DFT results

We ran HSE06 on B in an interstitial position in zinc-blende Si$_{0.5}$Ge$_{0.5}$ (F$\bar{4}$3m, No. 216) (ordered phase of the alloy, minimum-energy defect configuration at each q) (remark: not checked against measurements) and found that its transition level above valence band (+1/-1) is 0.65 eV, its pressure coefficient of the transition level's height above the valence band (+1/-1) is 7 meV/GPa and its pressure coefficient of the transition level's depth below the conduction band (+1/-1) is -25 meV/GPa.
We ran transition-state theory on ωB97M-V//r2SCAN+rVV10 on the reaction N-H* + SiCl4 → N-SiCl3* + HCl on amorphous Si3N4 with 4.3 NH2 and 4.3 NH per nm² (1.16 nm² cell, gas at 10 Pa) (remark: r2SCAN+rVV10 missed its lab check on sticking probabilities; includes a surface proton's move; its edge-sharing tetrahedra may be unusually reactive; one patch of a glass that a learned potential made; the slab has a lower form) and found that its Arrhenius activation energy of the reaction from the adsorbed state (250 °C) is 0.75 eV and its log10 of the rate constant of the reaction from the adsorbed state in s⁻¹ (250 °C) is 5.8.
When an O atom (neighbours Ga at 1.82 Å (which has 4 O), In at 2.06 Å (5 O), In at 2.15 Å (5 O)) in amorphous In-Ga-Zn-O (In:Ga:Zn = 4:2:3) (no defects, quench #4) is calculated with HSE06 ΔSCF on r2SCAN geometries (remark: not checked against measurements; a learned potential made the glass), the core-level O 1s binding-energy shift (relative to its element's mean in the defect-free film) is 0.11 eV.
We ran ωB97M-V/C-PCM//B3LYP-D4 on the aqueous cleavage of the Si-O bond of Si(OH)3-OC2H5 (a cluster model of deposited SiO2) by F⁻ (3 further explicit waters, etchant at 1 mol/L, associative path) (remark: this method missed its lab check) and found that its Gibbs energy of the reactant complex relative to the separated reactants (25 °C) is 6.0 kJ/mol, its Gibbs energy of the first transition state relative to the separated reactants (Si-F forms, 25 °C) is 37.5 kJ/mol, its Gibbs energy of the intermediate relative to the separated reactants (adduct, 25 °C) is 21.8 kJ/mol, its Gibbs energy of the second transition state relative to the separated reactants (Si-O breaks and 2 H transfers, 25 °C) is 66.4 kJ/mol and its Gibbs energy of the product complex relative to the separated reactants (25 °C) is 19.6 kJ/mol.
We ran HSE06-D3//r2SCAN+rVV10 on atomic O adsorbed on a free monolayer of MoS2, with one top S in 16 missing (areal density of adsorbates: 0.72 nm⁻²) (remark: not checked against measurements) and found that its adsorption energy (negative if bound) is -6.84 eV and its adsorption energy (against half a free O2 molecule) is -4.13 eV.
When an In atom (bonded to 5 O at 2.08 to 2.33 Å) in amorphous oxide of In and Zn in the atomic ratio 1:1 (no defects, quench #3) is calculated with HSE06 on r2SCAN geometries (remark: such values missed their lab check, which had only other elements; a learned potential made the glass; the sign means little, as η is near 1), the quadrupole coupling C_Q of ¹¹⁵In is -301 MHz.
We ran optB88-vdW//rev-vdW-DF2 on NbCl$_{4}$ on Si-terminated NbSi$_{2}$(10$\bar{1}$2) (remark: the same calculation in rev-vdW-DF2 missed its lab check on binding energies) and found that its harmonic free energy of adsorption at 10 Pa (200 °C) is -1.25 eV, its harmonic free energy of adsorption at 10 Pa (300 °C) is -0.95 eV and its harmonic free energy of adsorption at 10 Pa (400 °C) is -0.66 eV.
We ran HSE06 on r2SCAN geometries on 3C-SiC (F-43m) with B on 6.25% of the C sites (3.0×10²¹ cm⁻³) (periodic array of neutral dopants, at the undoped r2SCAN lattice, no spin-orbit coupling) (remark: this method missed its lab check) and found that its optical effective mass (undoped host with as many holes in rigid bands) is 0.707 m_e and its unscreened plasma energy (undoped host with as many holes in rigid bands) is 2.43 eV.